Calculated properties

Crystal, Symmetry, Method, Result
La-Mg-Pd-Zn compound LaMgPd4Zn2, R-3m, r2SCAN, mean Bader charge (La) 1.54 e; mean Bader charge (Mg) 1.60 e; mean Bader charge (Pd) -0.91 e; mean Bader charge (Zn) 0.25 e
Ra2Cu2AmNbO8, P4/mmm, r²SCAN+U, mean Bader charge (Ra) 1.63 e; mean Bader charge (Cu) 1.04 e; mean Bader charge (Am) 2.13 e; mean Bader charge (Nb) 2.85 e; mean Bader charge (O) -1.29 e
tetragonal Ruddlesden-Popper Sr3Hf2O7, I4/mmm, r2SCAN, mean Bader charge (Sr) 1.62 e; mean Bader charge (Hf) 2.67 e; mean Bader charge (O) -1.45 e
ordered Ba0.5Ca1.5Mg, P4/mmm, r2SCAN, mean Bader charge (Ba) 0.47 e; mean Bader charge (Ca) 0.84 e; mean Bader charge (Mg) -1.49 e
LaY3P4, Cmmm, r2SCAN, mean Bader charge (La) 1.69 e; mean Bader charge (Y) 1.87 e; mean Bader charge (P) -1.83 e
La2Pd5P2 (lanthanum palladium phosphide), P4/mmm, r2SCAN, mean Bader charge (La) 1.59 e; mean Bader charge (Pd) -0.44 e; mean Bader charge (P) -0.49 e
Cu2Cr3SnS8 (copper chromium tin sulfide), R-3m, r2SCAN, mean Bader charge (Cu) 0.64 e; mean Bader charge (Cr) 1.40 e; mean Bader charge (Sn) 1.69 e; mean Bader charge (S) -0.90 e
CdZrI6 (cadmium zirconium iodide), P-31m, r²SCAN+rVV10, mean Bader charge (Cd) 0.87 e; mean Bader charge (Zr) 2.03 e; mean Bader charge (I) -0.48 e
CaEuCu2Sb2, P-3m1, r2SCAN, mean Bader charge (Ca) 1.43 e; mean Bader charge (Eu) 1.35 e; mean Bader charge (Cu) -0.27 e; mean Bader charge (Sb) -1.12 e
Nb-V-W compound Nb4VW3, Pmmm, r2SCAN, mean Bader charge (Nb) 0.53 e; mean Bader charge (V) 0.34 e; mean Bader charge (W) -0.82 e
Mg2HfIr3, Cmmm, r2SCAN, mean Bader charge (Mg) 1.62 e; mean Bader charge (Hf) 1.81 e; mean Bader charge (Ir) -1.68 e
Ti4C3N, Pm-3m, r2SCAN, mean Bader charge (Ti) 1.82 e; mean Bader charge (C) -1.84 e; mean Bader charge (N) -1.75 e
Ba2GaMoO6, I4/mmm, r²SCAN+U, mean Bader charge (Ba) 1.58 e; mean Bader charge (Ga) 2.01 e; mean Bader charge (Mo) 2.60 e; mean Bader charge (O) -1.30 e
Pt2PdGe (platinum palladium germanide), Fmmm, r2SCAN, mean Bader charge (Pt) -0.38 e; mean Bader charge (Pd) -0.04 e; mean Bader charge (Ge) 0.79 e
Na3Sc2SbS6, C2/m, r2SCAN, mean Bader charge (Na) 0.86 e; mean Bader charge (Sc) 1.88 e; mean Bader charge (Sb) 1.35 e; mean Bader charge (S) -1.28 e
Ca3SnBr8 (calcium tin bromide), R-3m, r²SCAN+rVV10, mean Bader charge (Ca) 1.56 e; mean Bader charge (Sn) 1.19 e; mean Bader charge (Br) -0.73 e